Formula, System, Theory, Remark, Result
amorphous Al2O3 capped with amorphous ZrO2, mean line of the regular O atoms inside the amorphous Al2O3 in a stack, PBEsol ΔSCF on HSE06 geometries, one small model of the interface; includes this model's interface dipole, "core-level O 1s binding energy (from the valence band maximum of amorphous ZrO2, calibrated to one measured line) 529.23 eV"
monoclinic ZrO2(-111) hydroxylated to 4.5 bridged OH groups/nm², "surface O atom (bonded to H and Zr, and to Mo of the adsorbate; 0.8 Å above the adsorbate-free surface's top heavy atom) beside intact adsorbed MoO2Cl2, at a coverage of 0.75/nm²", r2SCAN ΔSCF on r2SCAN+rVV10 geometries, "its lab check passed, but had no case like this; a bond of the surface opens", "core-level O 1s binding energy (from the vacuum level of the adsorbate-free surface, calibrated to one measured line) 536.15 eV; core-level O 1s binding-energy shift (relative to the substrate's own line) 1.48 eV; initial-state part of the O 1s shift (relative to the substrate's own line) 0.38 eV; final-state (screening) part of the O 1s shift (relative to the substrate's own line) 1.10 eV"
Mo(110) with one threefold-site O atom per two top-layer Mo atoms (2×1 periodicity), "O atom (bonded to H and S; donating an H bond to O) of intact adsorbed MeSO3H, at a coverage of 0.89/nm²", r2SCAN ΔSCF on r2SCAN+rVV10 geometries, "its lab check passed, but had no case like this; at best metastable, as a reacted form is lower", "core-level O 1s binding energy (from the Fermi level, calibrated to one measured line) 533.24 eV"
clean InP(110), "O atom (in ClMoO2; bonded to Mo, and to In of the surface; one of 2 alike) of the adsorbed product of the step MoO2Cl2 → MoO2Cl* + Cl*, at a coverage of 0.68/nm²", PBEsol ΔSCF on r2SCAN+rVV10 geometries, "its lab check passed, but had no case like this; the product may have lower forms; less sure, as electrons probably drifted into a level that the hole pulls down", "core-level O 1s binding energy (from the vacuum level of the adsorbate-free surface, calibrated to one measured line) 536.00 eV"
"Ge(100)(2×1) with 0.5 ML OH and 0.5 ML H paired on each dimer, with OH confined to one side of the row", "surface O atom (bonded to Ge, and to Si of the adsorbate; level with the adsorbate-free surface's top heavy atom) beside the adsorbed product of the step O-H* + SiH3(NiPr2) → O-SiH3* + HNiPr2, at a coverage of 0.78/nm²", r2SCAN ΔSCF on r2SCAN+rVV10 geometries, "its lab check passed, but had no case like this; the product may have lower forms", "core-level O 1s binding energy (from the vacuum level of the adsorbate-free surface, calibrated to one measured line) 535.57 eV"
Mo(110)/a-SiO2/Mo(110) stack with 1.8 extra O atoms per nm², O atom (bonded to 2 Si at 1.62 to 1.66 Å with an angle of 123°; 3.6 Å into the amorphous SiO2 from the electrode's outer plane) in a stack, LAK ΔSCF on r2SCAN geometries, "atoms' shifts narrowly missed their lab check; one small model of the interface; the stack has a lower, rebuilt form; the oxide's binding energies are probably too high", "core-level O 1s binding energy (from the Fermi level, calibrated to one measured line) 531.95 eV"
hydroxylated (0001) surface of α-Al2O3 with a bridging OH density of 15.3 nm⁻², "O atom (in C8H11O2Si; bonded to C and Si; accepting an H bond from O; one of 2 alike) of the adsorbed product of the step O-H* + SiPh(OMe)3 → O-SiPh(OMe)2* + MeOH, at a coverage of 0.73/nm²", r2SCAN ΔSCF on r2SCAN+rVV10 geometries, "its lab check passed, but had no case like this; the product may have lower forms", "core-level O 1s binding energy (from the vacuum level of the adsorbate-free surface, calibrated to one measured line) 536.93 eV; core-level O 1s binding-energy shift (relative to the substrate's own line) 2.69 eV; initial-state part of the O 1s shift (relative to the substrate's own line) 2.06 eV; final-state (screening) part of the O 1s shift (relative to the substrate's own line) 0.63 eV"
gaseous triethoxyphosphine (P(OEt)3), "O atom (bonded to C and P; one of 3 alike), isolated, in vacuum", RPBE ΔSCF on r2SCAN+rVV10 geometries, -, "core-level O 1s binding energy (from the vacuum level, calibrated to one measured line) 537.60 eV; core-level O 1s binding-energy shift (relative to O bonded to 2 H in gaseous H2O) -2.30 eV"